{"compound": "monoclinic PbSi2N4", "space_group": "P2_1/m", "method": "GFN1-xTB (tight binding)", "polycrystalline transverse sound velocity [km s⁻¹]": 2.828, "elastic Debye temperature θD [K]": 393.5}
{"compound": "orthorhombic Al3As2Sb", "space_group": "Imm2", "method": "rev-vdW-DF2", "polycrystalline transverse sound velocity [km s⁻¹]": 3.076, "elastic Debye temperature θD [K]": 345.1}
{"compound": "monoclinic In8P3As5", "space_group": "Pm", "system": "Pm atomic arrangement with 46% mixed pairs", "method": "GFN1-xTB (tight binding)", "polycrystalline transverse sound velocity [km s⁻¹]": 1.832, "elastic Debye temperature θD [K]": 203.6}
{"compound": "orthorhombic ZrW", "space_group": "Cmmm", "method": "DFT (r2SCAN)", "polycrystalline transverse sound velocity [km s⁻¹]": 1.961, "elastic Debye temperature θD [K]": 249.2}